crystal	space group	case	theory	minimum vertical separation between the two lowest conduction bands near the CBM (HSE06, up to 5 eV) [eV]
Tl8Ge5O14	R-3c, rhombohedral	carriers: electrons	DFT-HSE06	0.38
Be2GaPN4	I-42m	-	DFT-HSE06	1.67
Ga2Si3O9	P-1, triclinic	carriers: electrons	DFT-HSE06	1.93
Mg3Be8Al6GeSiN16	P3m1, trigonal	-	DFT-HSE06	0.14